Task: estimate the r2SCAN+rVV10 result for rutile TiO2 with 4 In for Ti and 4 Ta for Ti in 8 formula units (lowest arrangement found, stress-free, space group P-421m) (remark: not checked against measurements).
Answer: average distance from In to its bonded neighbors 2.155 Å, shortest bond distance involving indium 2.091 Å, effective number of neighbours coordinating indium 5.9, maximum displacement of indium atoms from their ideal sites 0.03 Å, average distance from Ta to its bonded neighbors 1.987 Å and shortest bond distance involving tantalum 1.944 Å

Task: estimate the r2SCAN+rVV10 result for the 180° wall between polar domains on the (101̄0) plane of wurtzite InN (m-plane IDB*, +2% basal-plane biaxial strain) (remark: one structure has almost no gap).
Answer: avg. In bond length, mid-domain 2.176 Å, mean bond length d_av of In in the domain-wall layer 2.175 Å and mean bond length of In at the moving wall's transition state 2.206 Å